Formula  Space group  System  Method  Remark  Result
Co  Fm-3m, cubic  unsupported nanowire of diameter 1.27 nm with its axis along [110], made, 30 atoms per repeat  DFT-PBEsol  -  max. site magnetic moment 1.80 μB; lowest signed atom-resolved magnetic moment (positive along the largest moment) 1.55 μB; sum of local magnetic moments per 30-atom cell 50.28 μB
F on O's site in amorphous In-Ga-Zn oxide (In:Ga:Zn = 1:4:1)  -  mean over sites  HISS + transition-state theory with r2SCAN prefactors  a learned potential made the glass; not checked against measurements; a lower hop is often missed; one hop doesn't show how mobile it is  log10 of the F hopping rate in s⁻¹ over the lowest barrier, charge state +1, at 100 °C -9.8; log10 of the F hopping rate in s⁻¹ over the lowest barrier, charge state +1, at 250 °C -3.3; log10 of the F hopping rate in s⁻¹ over the lowest barrier, charge state +1, at 400 °C 0.3
quartz (SiO2)  P3221, trigonal  pair made of substitutional carbon on the oxygen site and substitutional phosphorus on the silicon site, in its lowest form at each charge  DD-r2SCAN  the supercell may bias an open shell's anisotropy; not checked against measurements  algebraically smallest eigenvalue of P_ij, the elastic dipole tensor, in the 0 charge state (positive if the crystal expands) -2.5 eV; middle principal value of the elastic dipole tensor P_ij at q = 0 (positive = expands the crystal) -0.7 eV; highest principal component of the elastic dipole tensor, P_max (charge state 0, positive for expansion of the host) 3.9 eV
the reaction SiH4* + Br* → SiH3* + HBr* on Sc/Si-terminated ScSi(010) (axes c < a < b)  -  -  r2SCAN+rVV10//rev-vdW-DF2  the same calculation in rev-vdW-DF2 missed its lab check  E_TS − E_IS, with the reactants adsorbed separately as the initial state 2.61 eV
4H-SiC  -  pair made of substitutional scandium on the silicon site and the fluorine interstitial, 4H polytype, charge 0, on the C site with 4 Si at 1.89 Å and the Si site with 4 C at 1.88 to 1.89 Å, atom: C with 1 F at 1.43 Å and 3 Si at 1.87 Å, 1.4 Å from the defect  HSE06 ΔSCF on r2SCAN geometries  such values missed their lab check  C 1s BE shift referenced to the same crystallographic site in the pristine host 2.24 eV; C 1s binding energy minus its site-averaged value in the defect-free lattice 2.26 eV
clean Al(111) slab  -  etch step CH3F(g) → CH3 (on 1 Al) + F (on 1 Al) (CH3F breaking its C-F bond), 1.10 nm² cell  RPBE//r2SCAN+rVV10  not checked against measurements  adsorption energy before reaction (negative if bound) 0.08 eV; reaction energy referenced to the separated reactants -1.52 eV
amorphous In-Zn oxide (In:Zn = 2:1)  -  O atom (bonded to 3 In; to 2 In and 1 Zn without the defect; 1.90 Å from the defect) at an O vacancy (charge +2; the missing O was bonded to 3 In; nearest metals In at 2.0 Å, In at 2.0 Å, In at 2.2 Å, In at 3.4 Å and In at 3.4 Å)  HSE06 on r2SCAN geometries  such values missed their lab check; a learned potential made the glass  nuclear quadrupole coupling constant C_Q of ¹⁷O 6.30 MHz
solid Fe(C5H4I)(C5H5) (C5H4I has SMILES Ic1cc[cH-]c1)  -  molecular crystal, space group Pc, 4 formula units per primitive cell  PBE0-D4//rev-vdW-DF2  the same calculation in rev-vdW-DF2 missed its lab check on differences between like compounds  static sublimation energy without vibrational contributions 87.2 kJ/mol; latent heat of sublimation at 298 K 82.5 kJ/mol; DFT-D4 dispersion term in the electronic sublimation energy 93.5 kJ/mol
C2H4(a) → CH2CH(a) + H(a) on the Al-terminated (100) face of NiAl  -  -  r2SCAN+rVV10//rev-vdW-DF2  the same calculation in rev-vdW-DF2 missed its lab check  activation energy from the adsorbed reactant 1.34 eV; transition-state energy relative to the gas-phase reactant -0.59 eV
antipolar orthorhombic (Pbca) HfO2 with Sc on 12.5% of the cation sites and compensating vacancies on 3.12% of the O sites  -  clamped to the polar phase's (001) plane at +2% biaxial strain, in its own lowest orientation, one quasi-random Hf28Sc4O62 cell  DFT (LDA)  not checked against measurements  total energy relative to the ferroelectric orthorhombic (Pca2_1) film -19.4 meV per formula unit
P at the Σ3 (112)[1-10] symmetric tilt grain boundary (coherent twin) in bcc W  -  substituting for W, 8.13 solute atoms per nm²  LAK + Landauer transport  the same calculation in r2SCAN missed its lab check on pure metals' clean boundaries; the solute changed the boundary's structure; may not be converged  excess specific resistance relative to the clean boundary 1.01 fΩ m²; AR 2.11 fΩ m²; R̄ 60.7 %; G/A (Landauer) 0.2874 ×10¹⁵ S/m²
reaction SiH3CH3* → SiH2CH3* + H* on Si-terminated IrSi(011) (axes b < a < c) precovered with 4.4 PF3 per nm²  -  1.57 nm² cell  RPBE//rev-vdW-DF2  the clean surface's value is doubtful  transition-state destabilisation relative to the clean surface, both energies referenced to the gas (positive = less stable) 0.74 eV
fluorinated monoclinic HfO2(-111) surface (18.3 F/nm²)  -  surface O atom (bonded to 2 Hf; 3.6 Å below the adsorbate-free surface's top heavy atom) beside intact adsorbed SiH(NMe2)3, coverage 0.76 per nm²  PBEsol ΔSCF on r2SCAN+rVV10 geometries  its lab check passed, but had no case like this; the surface is metastable, as it has a lower form; a bond of the surface opens  O 1s BE (vs. E_vac of the adsorbate-free surface, one-point calibration to experiment) 536.83 eV; ΔBE(O 1s) vs. the substrate peak -1.00 eV
reaction MoO2(acac)2* → MoO2(CH3C(O)CC(CH3)O)(acac)* + H* on Mo(110) precovered with 9.1 NH per nm²  -  1.75 nm² cell, acac: acetylacetonate  RPBE//rev-vdW-DF2  the layer rearranges into a higher form than its reference, and a lower one may exist; the layer has a lower arrangement that the search missed  activation energy from the adsorbed reactant 0.89 eV
AlN  -  pair made of substitutional oxygen on the nitrogen site and substitutional yttrium on the aluminum site, charge 0, spin 1/2, about C1 symmetry, nucleus: N with 4 Al at 1.87 to 1.90 Å, 1.9 Å from the atom with the most spin  r2SCAN on HSE06 geometries  this charge is never the stable one; in a test radical the isotropic part was over 25% off the all-electron value  ¹⁴N isotropic hyperfine coupling constant 37.8 MHz; ¹⁴N dipolar HFCC A_dip (A∥ = A_iso + 2A_dip) 2.20 MHz
TaN  P-62m, hexagonal  Ir_i diffusion  optB86b-vdW on r2SCAN geometries  not checked against measurements; may not be converged with the cell's size  highest saddle-point energy along the Ir diffusion path relative to bulk Ir 10.51 eV